First-principles data

Formula, Symmetry, Method, Result, expt.
triniobium aluminide, P42/n, r²SCAN, density 7.10 g/cm^3; decomposition energy (negative if stable) 172 meV/atom; cohesive energy E_c 5.81 eV/atom; electronic density of states at the Fermi level N(E_F) 0.85 per eV per atom, "Nb3Al (A15, Pm-3n): density = 7.3 g/cm³"
Ga2TaTe5, P21/m, r2SCAN+rVV10, density 6.53 g/cm^3; decomposition energy (negative if stable) 45 meV/atom; cohesive energy E_c 3.72 eV/atom; electronic density of states at the Fermi level N(E_F) 0.14 per eV per atom, -
CrIS, Pmmn, "r2SCAN+rVV10 fit to orders, Monte Carlo", magnetic ordering temperature from energy mapping 194 K, -
BaI4Li2, I422, r²SCAN, density 4.17 g/cm^3; decomposition energy (negative if stable) 36 meV/atom; cohesive energy E_c 3.11 eV/atom, -